Computed values

According to r2SCAN + one-dimensional multiphonon theory with HSE06 coupling, a Hg atom occupying a Sn lattice site (Hg_Sn) in tetragonal rutile SnO2 (M_tot = 1 μ_B at q = +1, M_tot = 2 μ_B at q = 0) (remark: one charge would lose its carrier to a band; the carrier changes its orbital on the way; other routes probably dominate; such values missed their lab check badly, and real capture can be far faster) has a direct multiphonon electron capture cross-section at 300 K, charge state +1 of 1.2e-17 cm².
According to HISS + one-dimensional multiphonon theory with HSE06 coupling, a Si atom occupying a B lattice site (Si_B) in cubic BN (M_tot = 1 μ_B at q = 0, M_tot = 0 μ_B at q = -1) (remark: one charge is never the lowest (negative U); from an extrapolated curve; such values missed their lab check badly, and real capture can be far faster) has a direct multiphonon electron capture cross-section at 300 K, charge state 0 of 2.8e-20 cm².
At the DD-r2SCAN + one-dimensional multiphonon theory with HSE06 coupling level, a N atom occupying an O lattice site (N_O) in ferroelectric orthorhombic HfO2 (O site type: 3 × Hf at mean 2.10 Å, spin polarization 1 μB at q = +4 and 0 μB at q = +3) (remark: it has rearranged away from the named sites; one charge is never the lowest (negative U); the repulsion is overstated; such values missed their lab check badly, and real capture can be far faster) shows a direct non-radiative multiphonon capture cross-section for holes at 300 K, defect initially in charge state +3 of 8.9e-20 cm².
At the HISS + one-dimensional multiphonon theory with HSE06 coupling level, a Mg–Mg defect pair (Mg_Si–Mg_Si) in 4H-SiC (h and k Si sites, moment 2 μB for q = 0 and 3 μB for q = -1, metastable structure for q = -1) (remark: the spin is unsure; may be a broken-symmetry spin state; from an extrapolated curve; near or past the s-wave limit, so it only shows fast capture; depends on where the coupling is taken; such values missed their lab check badly, and real capture can be far faster) shows a direct non-radiative multiphonon capture cross-section for holes at 300 K, defect initially in charge state -1 of 1.5e-14 cm².
According to r2SCAN + one-dimensional multiphonon theory with HSE06 coupling, Sn on In's site next to a vacancy of In in bixbyite In2O3 (Ia-3) (on the In site with 6 O neighbours at a mean 2.18 Å and the In site with 6 O neighbours at a mean 2.19 Å, net spin 2 μB at charge +2 and 1 μB at charge +1) (remark: one charge would lose its carrier to a band; from an extrapolated curve; other routes probably dominate; depends on where the coupling is taken; such values missed their lab check badly, and real capture can be far faster) has a direct multiphonon electron capture cross-section at 300 K, charge state +2 of 6e-18 cm².
At the r2SCAN + one-dimensional multiphonon theory with HSE06 coupling level, a vacancy–H defect pair (Va_As–H_i) in zinc-blende GaAs (M_tot = 0 μ_B at q = +2, M_tot = 1 μ_B at q = +1, metastable state at q = +1) (remark: one charge is never the lowest (negative U); such values missed their lab check badly, and real capture can be far faster) shows a direct multiphonon electron capture cross-section at 300 K, charge state +2 of 3.2e-13 cm² and a direct non-radiative multiphonon capture cross-section for holes at 300 K, defect initially in charge state +1 of 1.2e-15 cm².
According to DD-r2SCAN + one-dimensional multiphonon theory with HSE06 coupling, C in an interstitial position (C_i) in diamond cubic Si (M_tot = 1 μ_B at q = +1, M_tot = 0 μ_B at q = 0) (remark: from an extrapolated curve; other routes probably dominate; such values missed their lab check badly, and real capture can be far faster) has a direct non-radiative multiphonon capture cross-section for holes at 300 K, defect initially in charge state 0 of 4.9e-16 cm².
According to r2SCAN + one-dimensional multiphonon theory with HSE06 coupling, Al on Ga's site next to a vacancy of O in beta-Ga2O3 (C2/m) (on the O site with 3 Ga neighbours at a mean 1.91 Å and the Ga site with 6 O neighbours at a mean 2.00 Å, net spin 0 μB at charge +2 and 1 μB at charge +1, in a metastable form at charge +2) (remark: one charge is never the lowest (negative U); the pair isn't bound at some charges; one vibration describes it poorly; from an extrapolated curve; other routes probably dominate; such values missed their lab check badly, and real capture can be far faster) has a direct multiphonon electron capture cross-section at 300 K, charge state +2 of 2.2e-16 cm².
At the DD-r2SCAN + one-dimensional multiphonon theory with HSE06 coupling level, a P atom occupying an Al lattice site (P_Al) in 2H-AlN (M_tot = 1 μ_B at q = +1, M_tot = 0 μ_B at q = 0, metastable state at q = +1) (remark: one charge is never the lowest (negative U); depends on where the coupling is taken; such values missed their lab check badly, and real capture can be far faster) shows a direct non-radiative multiphonon capture cross-section for holes at 300 K, defect initially in charge state 0 of 2.2e-23 cm².
According to HISS + one-dimensional multiphonon theory with HSE06 coupling, a Si–F defect pair (Si_Ga–F_i) in monoclinic InGaZnO4 (indium gallium zinc oxide) (P2/m, no. 10) (ordered cation arrangement, net magnetization 2 μB (q = +2), 1 μB (q = +1)) (remark: the same atoms are lower as another defect; the pair isn't bound at some charges; other routes probably dominate; such values missed their lab check badly, and real capture can be far faster) has a direct non-radiative multiphonon capture cross-section for holes at 300 K, defect initially in charge state +1 of 4e-21 cm².
According to HISS + one-dimensional multiphonon theory with HSE06 coupling, a Fe atom occupying an Al lattice site (Fe_Al) in rhombohedral perovskite LaAlO3 (M_tot = 3 μ_B at q = +2, M_tot = 2 μ_B at q = +1) (remark: the spin is unsure; such values missed their lab check badly, and real capture can be far faster) has a direct non-radiative multiphonon capture cross-section for holes at 300 K, defect initially in charge state +1 of 6.3e-18 cm².
According to HSE06 + one-dimensional multiphonon theory, a Tc atom occupying a Zr lattice site (Tc_Zr) in monoclinic ZrO2 (P21/c, no. 14) (M_tot = 1 μ_B at q = -4, M_tot = 0 μ_B at q = -5) (remark: one charge is never the lowest (negative U); the repulsion is overstated; such values missed their lab check badly, and real capture can be far faster) has a direct multiphonon electron capture cross-section at 300 K, charge state -4 of 1.1e-21 cm², a direct multiphonon electron capture cross-section at 150 K, charge state -4 of 1.3e-23 cm², a direct multiphonon electron capture cross-section at 450 K, charge state -4 of 8.7e-21 cm², a direct multiphonon electron capture coefficient at 300 K for the defect in charge state -4 of 7.2e-15 cm³/s and an Ea of the electron capture cross section around 300 K, defect initially in charge state -4 of 0.14 eV.
According to DD-r2SCAN + one-dimensional multiphonon theory with HSE06 coupling, a N atom occupying an O lattice site (N_O) in hafnon (HfSiO4) (M_tot = 2 μ_B at q = +3, M_tot = 1 μ_B at q = +2, metastable state at q = +2) (remark: one charge is never the lowest (negative U); the same atoms are lower as another defect; the spin is unsure; the repulsion is overstated; such values missed their lab check badly, and real capture can be far faster) has a direct non-radiative multiphonon capture cross-section for holes at 300 K, defect initially in charge state +2 of 4.8e-22 cm².
At the HISS + one-dimensional multiphonon theory with HSE06 coupling level, a Fe atom occupying a Ti lattice site (Fe_Ti) in rutile TiO2 (P42/mnm, no. 136) (M_tot = 4 μ_B at q = 0, M_tot = 5 μ_B at q = -1) (remark: a lower electronic state was found; depends on the cell's size; such values missed their lab check badly, and real capture can be far faster) shows a direct multiphonon electron capture cross-section at 300 K, charge state 0 of 3.4e-23 cm².
According to DD-r2SCAN + one-dimensional multiphonon theory with HSE06 coupling, a substitutional W impurity (W_Ge) in diamond-cubic Ge (M_tot = 2 μ_B at q = 0, M_tot = 1 μ_B at q = -1) (remark: the spin is unsure; other routes probably dominate; such values missed their lab check badly, and real capture can be far faster) has a direct multiphonon electron capture cross-section at 300 K, charge state 0 of 3.9e-20 cm².
At the HISS + one-dimensional multiphonon theory with HSE06 coupling level, a Mn atom occupying an Al lattice site (Mn_Al) in sapphire (Al2O3) (M_tot = 4 μ_B at q = 0, M_tot = 5 μ_B at q = -1) (remark: the carrier changes its orbital on the way; from an extrapolated curve; other routes probably dominate; such values missed their lab check badly, and real capture can be far faster) shows a direct non-radiative multiphonon capture cross-section for holes at 300 K, defect initially in charge state -1 of 9.6e-23 cm².
According to r2SCAN + one-dimensional multiphonon theory with HSE06 coupling, an As–vacancy defect pair (As_N–Va_N) in wurtzite GaN (P63mc, no. 186) (M_tot = 1 μ_B at q = 0, M_tot = 0 μ_B at q = -1) (remark: other routes probably dominate; such values missed their lab check badly, and real capture can be far faster) has a direct non-radiative multiphonon capture cross-section for holes at 300 K, defect initially in charge state -1 of 1.1e-23 cm².
According to DD-r2SCAN + one-dimensional multiphonon theory with HSE06 coupling, a Pt atom occupying a Zn lattice site (Pt_Zn) in wurtzite ZnO (P63mc, no. 186) (M_tot = 1 μ_B at q = +1, M_tot = 0 μ_B at q = 0) (remark: the spin is unsure; near or past the s-wave limit, so it only shows fast capture; such values missed their lab check badly, and real capture can be far faster) has a direct multiphonon electron capture cross-section at 300 K, charge state +1 of 2.8e-13 cm².
According to r2SCAN + one-dimensional multiphonon theory with HSE06 coupling, a N atom occupying an O lattice site (N_O) in cuprite (Cu2O) (M_tot = 1 μ_B at q = 0, M_tot = 0 μ_B at q = -1) (remark: other routes probably dominate; such values missed their lab check badly, and real capture can be far faster) has a direct multiphonon electron capture cross-section at 300 K, charge state 0 of 1.1e-22 cm².
At the HISS + one-dimensional multiphonon theory with HSE06 coupling level, a C–vacancy defect pair (C_N–Va_N) in beta-Si3N4 (P63/m, no. 176) (3-fold Si-coordinated N site (mean distance 1.73 Å) and 3-fold Si-coordinated N site (mean distance 1.74 Å), total magnetic moment 0 μB for q = 0 and 1 μB for q = -1) (remark: one vibration describes it poorly; from an extrapolated curve; such values missed their lab check badly, and real capture can be far faster) shows a direct multiphonon electron capture cross-section at 300 K, charge state 0 of 2.2e-16 cm².
According to DD-r2SCAN + one-dimensional multiphonon theory with HSE06 coupling, a vacant Ga site (Va_Ga) in cubic GaSb (M_tot = 1 μ_B at q = -2, M_tot = 0 μ_B at q = -3) (remark: depends on the cell's size; other routes probably dominate; such values missed their lab check badly, and real capture can be far faster) has a direct multiphonon electron capture cross-section at 300 K, charge state -2 of 1.6e-18 cm².
According to HSE06 + one-dimensional multiphonon theory, a Mn atom occupying a Ti lattice site (Mn_Ti) in antiferrodistortive SrTiO3 (M_tot = 4 μ_B at q = -1, M_tot = 5 μ_B at q = -2) (remark: depends on the cell's size; may include a distortion of the host itself; from an extrapolated curve; other routes probably dominate; such values missed their lab check badly, and real capture can be far faster) has a direct non-radiative multiphonon capture cross-section for holes at 300 K, defect initially in charge state -2 of 7.7e-20 cm², a direct non-radiative multiphonon capture cross-section for holes at 150 K, defect initially in charge state -2 of 1.9e-20 cm², a direct non-radiative multiphonon capture cross-section for holes at 450 K, defect initially in charge state -2 of 3.4e-19 cm², a hole capture coefficient Cp at 300 K by direct multiphonon capture, initial charge state -2 of 5e-13 cm³/s and an apparent activation energy Eσ for hole capture at charge -2, from the cross-section near 300 K of 0.08 eV.
At the DD-r2SCAN + one-dimensional multiphonon theory with HSE06 coupling level, a Co atom occupying a La lattice site (Co_La) in hexagonal La2O3 (M_tot = 4 μ_B at q = 0, M_tot = 3 μ_B at q = -1) (remark: the host also self-traps holes; from an extrapolated curve; other routes probably dominate; such values missed their lab check badly, and real capture can be far faster) shows a direct non-radiative multiphonon capture cross-section for holes at 300 K, defect initially in charge state -1 of 1.2e-18 cm².
According to HISS + one-dimensional multiphonon theory with HSE06 coupling, a vacancy of Ge in α-quartz GeO2 (P3121) (net spin 0 μB at charge 0 and 1 μB at charge -1, in a metastable form at charge -1) (remark: one charge is never the lowest (negative U); such values missed their lab check badly, and real capture can be far faster) has a direct multiphonon electron capture cross-section at 300 K, charge state 0 of 3e-16 cm².
According to DD-r2SCAN + one-dimensional multiphonon theory with HSE06 coupling, a Ga-on-P antisite defect (Ga_P) in zinc-blende GaP (M_tot = 3 μ_B at q = +1, M_tot = 2 μ_B at q = 0) (remark: the spin is unsure; such values missed their lab check badly, and real capture can be far faster) has a direct non-radiative multiphonon capture cross-section for holes at 300 K, defect initially in charge state 0 of 1.2e-14 cm².
At the HSE06 + one-dimensional multiphonon theory level, a Hf–F defect pair (Hf_Si–F_i) in α-quartz SiO2 (P3221, no. 154) (M_tot = 1 μ_B at q = 0, M_tot = 0 μ_B at q = -1, metastable state at q = 0) (remark: the carrier changes its orbital on the way; from an extrapolated curve; near or past the s-wave limit, so it only shows fast capture; such values missed their lab check badly, and real capture can be far faster) shows a direct non-radiative multiphonon capture cross-section for holes at 300 K, defect initially in charge state -1 of 1.7e-12 cm², a direct non-radiative multiphonon capture cross-section for holes at 150 K, defect initially in charge state -1 of 3.2e-12 cm², a direct non-radiative multiphonon capture cross-section for holes at 450 K, defect initially in charge state -1 of 1.1e-12 cm², a hole capture coefficient Cp at 300 K by direct multiphonon capture, initial charge state -1 of 9.6e-06 cm³/s and an apparent activation energy Eσ for hole capture at charge -1, from the cross-section near 300 K of -0.02 eV.